Calculated properties

r²SCAN run on an extra Mg atom in organosilicate glass (SiCOH) with two methyl groups to three Si, mean over cells' lowest sites (remark: not checked against measurements; the glass is a bond-switching model) finished: (0/2+) level relative to the valence band maximum = 3.39 eV
r2SCAN+rVV10 with HSE06 band edges + a hydrogenic model with r2SCAN's band mass run on ZnTe (F-43m), B on Te's site (remark: spin-orbit coupling matters here, and is left out) finished: (−/0) level relative to the valence band maximum = 0.07 eV, (−/0) level's depth below the conduction band minimum = 2.25 eV
G0W0@r2SCAN + r2SCAN relaxation energies run on B4C (Cm), point defect P_i (remark: a lower state may be missing; the host's gap may be too narrow; not converged with the cell's size; not checked against measurements) finished: (−/0) level relative to the valence band maximum = 2.06 eV
G0W0@r2SCAN + r2SCAN+rVV10 relaxation energies run on zinc blende GaSb, point defect P_Ga (remark: an unsure finite-size correction; spin-orbit coupling matters here, and is left out; not converged with the cell's size; not checked against measurements) finished: (0/+) level relative to the valence band maximum = 0.54 eV
HISS run on α-GaN, point defect Ag_Ga, net spin 1 μB at charge -1 and 0 μB at charge -2, in a metastable form at charge -1 (remark: this method missed its lab check) finished: (2−/−) level relative to the valence band maximum = 2.12 eV, (2−/−) level's depth below the conduction band minimum = 1.93 eV
HSE06 run on 2H-WSe2, point defect K_W finished: (2−/−) level relative to the valence band maximum = 0.87 eV, (2−/−) level's depth below the conduction band minimum = 0.64 eV
r2SCAN+rVV10+SOC run on free-standing 2H-WS2 monolayer with In at the S site (remark: such values missed their lab check) finished: (0/+) level relative to the valence band maximum = 0.41 eV, (0/+) level's depth below the conduction band minimum = 1.30 eV, absolute (+1/0) transition level (vacuum level = 0) = -5.31 eV, (−/0) level relative to the valence band maximum = 1.50 eV, (−/0) level's depth below the conduction band minimum = 0.21 eV, absolute (0/-1) transition level (vacuum level = 0) = -4.22 eV
DD-RSH-CAM run on WO3 (P21/c), F on O's site, on the 4e site with 2 W neighbours at a mean 1.91 Å (remark: a less sure level; this method missed its lab check) finished: (0/+) level relative to the valence band maximum = 3.34 eV, (0/+) level's depth below the conduction band minimum = 0.53 eV
r2SCAN with HSE06 band edges run on alpha-CaF2, point defect N_i (remark: a lower state may be missing; the host's gap may be too narrow) finished: (0/+) level relative to the valence band maximum = 3.81 eV, (0/+) level's depth below the conduction band minimum = 5.64 eV, (−/0) level relative to the valence band maximum = 4.78 eV, (−/0) level's depth below the conduction band minimum = 4.66 eV, (2−/−) level relative to the valence band maximum = 6.14 eV, (2−/−) level's depth below the conduction band minimum = 3.30 eV
HSE06 run on O on Cl's site in free-standing monolayer BiOCl (remark: such values missed their lab check) finished: (−/0) level relative to the valence band maximum = 1.08 eV, (−/0) level's depth below the conduction band minimum = 2.69 eV, absolute (0/-1) transition level (vacuum level = 0) = -7.10 eV
r²SCAN run on an extra Ru atom in silicon-rich hydrogenated amorphous silicon nitride (SiN:H) with 13% H, mean over cells' lowest sites (remark: not checked against measurements; the glass is a bond-switching model; a charge between them is left out, as it didn't stay on the guest; inside a band) finished: (2+/4+) level relative to the valence band maximum = -0.59 eV
DD-r2SCAN run on diamond cubic Si (Fd-3m), Se_Si-O_i complex, net spin 1 μB at charge +1 and 0 μB at charge 0 finished: (0/+) level relative to the valence band maximum = 0.92 eV, (0/+) level's depth below the conduction band minimum = 0.23 eV
HSE06 run on wurtzite AlN (P63mc), vacancy of N, in its lowest form at each charge (remark: not checked against measurements) finished: (0/+) level relative to the valence band maximum = 4.24 eV, linear pressure coefficient of ε(+1/0) − E_VBM = 1 meV/GPa, pressure coefficient of EC − ε(+1/0) = 42 meV/GPa
G0W0@r2SCAN + r2SCAN relaxation energies run on rock salt MgO, point defect Re_Mg (remark: spin-orbit coupling matters here, and is left out; less sure for a partly filled d or f shell; the host's gap may be too narrow; not converged with the cell's size; not checked against measurements) finished: (−/0) level relative to the valence band maximum = 6.34 eV
rev-vdW-DF2 run on vacancy–substitutional complex V_Te–Cr_Mo in a freestanding 2H-MoTe2 sheet (remark: such values missed their lab check) finished: (2−/−) level relative to the valence band maximum = 1.44 eV, (2−/−) level's depth below the conduction band minimum = -0.33 eV, absolute (-1/-2) transition level (vacuum level = 0) = -3.64 eV
r²SCAN run on C (Fd-3m), Sc on C's site, in its lowest form at each charge (remark: the spin is unsure) finished: (0/+) level relative to the valence band maximum = 0.35 eV, linear pressure coefficient of ε(+1/0) − E_VBM = 2 meV/GPa, pressure coefficient of EC − ε(+1/0) = 4 meV/GPa